Simulation summary

[rev-vdW-DF2] N/Ti-terminated TiN(100) with adsorbed cyclo-CH₂CH₂CHCHCH: shortest bond from adsorbate C to surface Ti = 2.35 Å, longest C-C bond length within the adsorbate = 1.56 Å
[PBEsol on rescaled r²SCAN geometries] AlNi in Pm-3m, one O atom captured by the Ni monovacancy (remark: not checked against measurements): log10 of the vacancies per host atom needed to trap half of the O (100 °C) = -20.1, log10 of the vacancies per host atom needed to trap half of the O (400 °C) = -11.0, log10 of the vacancies per host atom needed to trap half of the O (800 °C) = -6.8